Calculated properties

Be3CuSe2Te2 (C2); r2SCAN meta-GGA; density of states within about 0.4 eV of the Fermi level 0.460 states/eV per atom; energy of mixing from Be2SeTe and Cu2SeTe in the I-42d structure 47.45 meV/atom
Y4Ni2InSn4 (P-1), neutral indium self-interstitial, 33-atom cell; r²SCAN+rVV10; density of states within about 0.4 eV of the Fermi level 0.457 states/eV per atom
Sr3Pt4Zn4 (Immm); r2SCAN meta-GGA (remark: doubtful); density of states within about 0.4 eV of the Fermi level 0.324 states/eV per atom
Sc6Ga2O (Fm-3m); r2SCAN meta-GGA; density of states within about 0.4 eV of the Fermi level 0.977 states/eV per atom; shear modulus (Hill average) 44.46 GPa; Young's modulus (Hill average) 113.8 GPa; elastic constant C11 127.1 GPa; elastic constant C12 65.35 GPa; elastic constant C44 56.75 GPa
Mg4YCu (Cmmm); DFT (PBEsol); density of states within about 0.4 eV of the Fermi level 0.536 states/eV per atom
HfPdSb (Pnma), bismuth on the antimony site, 1 in 8; DFT (PBEsol); density of states within about 0.4 eV of the Fermi level 0.414 states/eV per atom
D019 WIr3; mBEEF; density of states within about 0.4 eV of the Fermi level 0.553 states/eV per atom
Si2Te3, neutral tellurium antisite on the silicon site (4-fold site) in a sheet, 30-atom cell; r2SCAN meta-GGA; density of states within about 0.4 eV of the Fermi level 0.306 states/eV per atom
NaCl-type NpN, hafnium on the neptunium site, 1 in 16; DFT (PBEsol); density of states within about 0.4 eV of the Fermi level 1.892 states/eV per atom; spin polarisation near the Fermi level 67.25 %; net spin moment of the cell 41.24 μB; largest spin moment on one atom 2.399 μB
Ru3Rh2CoAl6 (C2/m), palladium on the ruthenium site (site 1 of 2), 1 in 6; r2SCAN meta-GGA; density of states within about 0.4 eV of the Fermi level 0.245 states/eV per atom
NbPd4 (I4/m), neutral Pd vacancy, 40-atom cell; rev-vdW-DF2; density of states within about 0.4 eV of the Fermi level 0.780 states/eV per atom
Ba2VS4 (P21/m), Nb substituting for V, 1 in 4; HSE12; density of states within about 0.4 eV of the Fermi level 0.000 states/eV per atom; net spin moment of the cell 4 μB; largest spin moment on one atom 1.735 μB
CoPdNi2 (I-4m2); AM05; density of states within about 0.4 eV of the Fermi level 1.367 states/eV per atom; spin polarisation near the Fermi level -65.47 %; largest spin moment on one atom 1.817 μB
Zr4MoIr3 (I4/mmm); rMS-RPBEl; density of states within about 0.4 eV of the Fermi level 0.484 states/eV per atom
Ba2MgAu4Ge3 (P-4m2), neutral Mg interstitial, 30-atom cell; DFT (PBEsol); density of states within about 0.4 eV of the Fermi level 0.393 states/eV per atom
Pt2PdSi4 (R-3m), gold on the platinum site, 1 in 8; DFT (PBEsol); density of states within about 0.4 eV of the Fermi level 0.316 states/eV per atom
Ca3Cu4 (R-3), Fe substituting for Cu (site 1 of 3), 1 in 16; DFT (PBEsol); density of states within about 0.4 eV of the Fermi level 0.534 states/eV per atom; spin polarisation near the Fermi level -20.45 %; net spin moment of the cell 1.435 μB; largest spin moment on one atom 2.192 μB
LaRhSn2 (C2/m); r²SCAN+SOC; density of states within about 0.4 eV of the Fermi level 0.451 states/eV per atom
Sr2Au3Ga6 (P-62m); DFT (PBEsol); density of states within about 0.4 eV of the Fermi level 0.396 states/eV per atom
Sn3Ge3Si2 (R3m), neutral Sn vacancy (next to 1 Ge and 3 Sn), 32-atom cell; r2SCAN meta-GGA; density of states within about 0.4 eV of the Fermi level 0.223 states/eV per atom
ZrNiSi (P4/nmm), platinum on the nickel site, 1 in 8; SOGGA; density of states within about 0.4 eV of the Fermi level 0.586 states/eV per atom
Sc4AlInSi4 (P4/m); HSEsol; density of states within about 0.4 eV of the Fermi level 0.281 states/eV per atom
MgScPdNi (F-43m); DFT (PBEsol); density of states within about 0.4 eV of the Fermi level 0.614 states/eV per atom
BaAuAl6 (P4/mmm); r2SCAN meta-GGA; density of states within about 0.4 eV of the Fermi level 0.239 states/eV per atom